Computed values

We ran r2SCAN+rVV10 on a Mn interstitial defect (Mn_i) in In4AsP3 (No. 215) (alloy with ordered site occupancies) (remark: a lower state may be missing) and found that its unpaired electrons (charge +2) is 5 and its local moment on the Mn atom (charge +2, in its PAW sphere) is 4.15 μB.
When an Zr atom inserted into amorphous TaC (largest-void insertion with ionic relaxation, mean of the per-site values) is calculated with r2SCAN (remark: not checked against measurements; a learned potential made the glass; an estimate, as the glass settled further at some sites; the glass settled further at some sites), the solution energy (against bulk Zr) is -1.86 eV.
We ran r2SCAN on a Zn atom (bonded to 4 O; 3.04 Å from the defect) at interstitial H (charge +1; as a hydroxyl; nearest metals Ga at 2.5 Å, Zn at 2.6 Å, In at 3.0 Å, Zn at 3.0 Å and Zn at 3.1 Å) in amorphous In-Ga-Zn oxide (In:Ga:Zn = 1:3:6) (remark: not checked against measurements; a learned potential made the glass; without the cell's charged background, about 0.2 eV higher per unit of positive charge; with the core hole its sign may differ) and found that its initial-state Zn 1s binding-energy shift (relative to its element's mean in the defect-free film) is 0.36 eV and its initial-state Zn 1s binding-energy shift (relative to the same atom without the defect) is 0.11 eV.
When an O atom (bonded to 1 In, 1 Ga and 1 Zn; to 1 In, 1 Ga and 2 Zn without the defect; 3.30 Å from the defect) at an O vacancy with one H 2.4 Å away (charge -1; as H on metal; the missing O was bonded to 1 In, 1 Ga and 2 Zn; the metals nearest to the vacant site are In at 1.7 Å, In at 1.9 Å, Ga at 2.5 Å, In at 2.5 Å and In at 3.4 Å) in amorphous In-Ga-Zn oxide (In:Ga:Zn = 3:2:1) is calculated with HSE06 on r2SCAN geometries (remark: such values missed their lab check; a learned potential made the glass; it may ionize in a larger cell; metals trap two of the electrons, and in HSE06 such forms are almost never as stable as charge +1), the quadrupole coupling C_Q of ¹⁷O is -4.18 MHz.
We ran r2SCAN+rVV10 on a loss peak (mostly the antisymmetric deformation of CH3 bonded to Si) in the infrared difference spectrum (after less before, reacting groups only, field normal to the surface, 20 cm-1 line width) of the step O-SiMe3* + Si2Cl6 → O-Si(SiCl3)Cl2* + SiMe3Cl (earlier: SiMe3(NMe2) binds at O-H and loses NMe2 as HNMe2; SiCl3 = trichlorosilyl) on (101)-oriented alpha-cristobalite SiO2 with 4.9 Q3 Si-OH surface sites per nm² (1.6 nm² surface cell) (remark: such values missed their lab check in r2SCAN+rVV10; the product may have lower forms) and found that its harmonic wavenumber is 1464 cm-1.
When the reaction Si-C + HBr → Si-Br + H-C of one molecule with one Si-C bond in organosilicate glass (SiCOH) with 25% of its bridges as Si-CH2-Si (Si32C16O48H32 model) (prior to cleavage of a single 1.87 Å Si–C bond chosen for a low-lying transition state, molecule next to it, target Si bearing 2 O and 2 C, departing C bearing 2 H and 2 Si at 109°, 110° and 111° to that bond) is calculated with r2SCAN+rVV10 (remark: the glass is a bond-switching model), the distance from the attacked Si to the leaving C is 1.87 Å, the distance from the attacked Si to the molecule's Br is 3.98 Å, the distance from the molecule's Br to the transferred H is 1.45 Å and the distance from the leaving C to the transferred H is 3.47 Å.
When the band of the twist of SiH2 bonded to three Ir (one mode per cell) at the reacting site before the step SiH3* → SiH2* + H* (earlier: SiH4 dissociates at its bond to H) on clean (111) surface of iridium (1.0 nm² surface cell) is calculated with r2SCAN+rVV10 (remark: not checked against measurements; one H had left the Si atom beforehand, which the equation doesn't show), the infrared intensity (per cell, field normal to the surface) is 0.6 km/mol.
When an O atom (bonded to 1 Ga and 2 Zn; 3.58 Å from the defect) at an O vacancy (charge +2; the missing O was bonded to 2 Ga and 2 Zn; nearest metals Ga at 1.9 Å, Zn at 2.2 Å, Zn at 2.3 Å, Ga at 3.3 Å and Zn at 3.6 Å) in non-crystalline Ga-Zn oxide of metal composition Ga:Zn = 1:1 is calculated with r2SCAN (remark: not checked against measurements; a learned potential made the glass; includes a lasting rearrangement of the glass; without the cell's charged background, about 0.2 eV higher per unit of positive charge; with the core hole its sign may differ), the initial-state O 1s binding-energy shift (relative to its element's mean in the defect-free film) is -0.30 eV and the initial-state O 1s binding-energy shift (relative to the same atom without the defect) is -0.29 eV.